| Crystal | Space group | Functional | Result |
|---|---|---|---|
| Co2Ni6Pd3Pt | Pmm2 | LDA | computed electronic band gap 0.00 eV |
| SSe3Sn2 | P3m1 | r²SCAN+rVV10 | volume 24.4 Å^3/atom |